2H-WS2:Sn (P63/mmc, [Sn] = 7.7×10²⁰ cm⁻³, 4.17% of W sites), bulk layered material, ordered neutral dopants, lattice constants fixed at pristine r2SCAN+rVV10 values, SOC neglected
functional: TASK on r²SCAN+rVV10 geometries
remark: not checked against measurements; its carriers are neither clearly free nor bound
conduction valley energy at k = K + 0.25(H − K) relative to the CBM in the undoped host: 0.022 eV
change upon doping in the energy offset from the CBM of the conduction valley at fractional position 0.25 on the path from K to H: -0.022 eV

2H-WSe2 (P63/mmc) with Ti on 12.5% of the W sites (2.0×10²¹ cm⁻³), bulk layered crystal, periodic array of neutral dopants, at the undoped r2SCAN+rVV10 lattice, no spin-orbit coupling
functional: TASK on r²SCAN+rVV10 geometries
remark: not checked against measurements; its carriers are neither clearly free nor bound
conduction valley energy at k = K + 0.25(H − K) relative to the CBM in the undoped host: 0.096 eV
change upon doping in the energy offset from the CBM of the conduction valley at fractional position 0.25 on the path from K to H: 0.012 eV
energy of the K valence-band valley below the valence-band maximum in the undoped host: 0.222 eV

2H-WSe2:Sn (P63/mmc, [Sn] = 6.7×10²⁰ cm⁻³, 4.17% of W sites), bulk layered compound, periodically repeated neutral dopant, undoped r2SCAN+rVV10 lattice parameters, site symmetry -6m2, scalar-relativistic
functional: LAK on r²SCAN+rVV10 geometries
remark: not checked against measurements; another form is close in energy, and other methods may prefer it
conduction valley energy at k = K + 0.25(H − K) relative to the CBM in the undoped host: 0.262 eV
change upon doping in the energy offset from the CBM of the conduction valley at fractional position 0.25 on the path from K to H: -0.039 eV
energy of the K valence-band valley below the valence-band maximum in the undoped host: 0.222 eV

2H-MoSe2 (P63/mmc) with F on 2.08% of the Se sites (6.7×10²⁰ cm⁻³), bulk layered crystal, periodic array of neutral dopants, at the undoped r2SCAN+rVV10 lattice, site symmetry m, no spin-orbit coupling
functional: TASK on r²SCAN+rVV10 geometries
remark: not checked against measurements; another form is close in energy, and other methods may prefer it
conduction valley energy at k = K + 0.25(H − K) relative to the CBM in the undoped host: 0.033 eV
change upon doping in the energy offset from the CBM of the conduction valley at fractional position 0.25 on the path from K to H: -0.043 eV
energy of the K valence-band valley below the valence-band maximum in the undoped host: 0.329 eV
doped-minus-undoped depth of the valence valley at K below the valence band edge: 0.006 eV

2H-WS2:C (P63/mmc, [C] = 7.7×10²⁰ cm⁻³, 2.08% of S sites), bulk layered material, ordered neutral dopants, lattice constants fixed at pristine r2SCAN+rVV10 values, SOC neglected
functional: r²SCAN on r²SCAN+rVV10 geometries
remark: not checked against measurements
conduction valley energy at k = K + 0.25(H − K) relative to the CBM in the undoped host: 0.169 eV
change upon doping in the energy offset from the CBM of the conduction valley at fractional position 0.25 on the path from K to H: -0.088 eV

I-doped 2H-MoSe2 (P63/mmc, 6.25% of Se sites substituted, 2.0×10²¹ cm⁻³), bulk layered material, ordered neutral dopants, lattice constants fixed at pristine r2SCAN+rVV10 values, SOC neglected
functional: LAK on r²SCAN+rVV10 geometries
remark: not checked against measurements; its carriers are neither clearly free nor bound
conduction valley energy at k = K + 0.25(H − K) relative to the CBM in the undoped host: 0.172 eV
energy of the K valence-band valley below the valence-band maximum in the undoped host: 0.315 eV
doped-minus-undoped depth of the valence valley at K below the valence band edge: -0.021 eV

2H-WS2 (P63/mmc) with Cl on 6.25% of the S sites (2.3×10²¹ cm⁻³), bulk layered crystal, periodic array of neutral dopants, at the undoped r2SCAN+rVV10 lattice, site symmetry 3m, no spin-orbit coupling
functional: TASK on r²SCAN+rVV10 geometries
remark: not checked against measurements; another form is close in energy, and other methods may prefer it; its carriers are neither clearly free nor bound
conduction valley energy at k = K + 0.25(H − K) relative to the CBM in the undoped host: 0.022 eV

2H-WSe2:Te (P63/mmc, [Te] = 6.7×10²⁰ cm⁻³, 2.08% of Se sites), bulk layered material, ordered neutral dopants, lattice constants fixed at pristine r2SCAN+rVV10 values, SOC neglected
functional: TASK on r²SCAN+rVV10 geometries
remark: not checked against measurements
conduction valley energy at k = K + 0.25(H − K) relative to the CBM in the undoped host: 0.096 eV
change upon doping in the energy offset from the CBM of the conduction valley at fractional position 0.25 on the path from K to H: 0.032 eV
energy of the K valence-band valley below the valence-band maximum in the undoped host: 0.222 eV
doped-minus-undoped depth of the valence valley at K below the valence band edge: -0.010 eV